Simulation summary

As₂AlB₃N₆ (P3m1), at 1 GPa / PBEsol+D3(BJ) / density of states within about 0.4 eV of the Fermi energy: 0.185 states/eV per atom
Mo₂NbTi (Imm2), +1.6% biaxial strain in the (001) plane / DFT-PBEsol / density of states within about 0.2 eV of the Fermi energy: 0.926 states/eV per atom / strain-induced change in total energy: 6.600 meV per atom / mean in-plane stress σ_∥ (positive = tensile): 4.054 GPa
V2O5 (Cmmm) / DFT-PBE / wavenumber of the lowest-lying optical phonon at the Brillouin zone centre (negative if imaginary): -562.2 cm⁻¹
AlGaIn₂P₄ (Cm) / r²SCAN+D3(BJ) / hole effective mass m_h* harmonically averaged over directions: 0.241 mₑ